Simulation summary

compound, space group, theory, V/N [Å³ per atom]
orthorhombic Gd2Pt3Ge2, #55, PBE+U, 19.1
trigonal Pb2SSe, #156, PBE, 35.4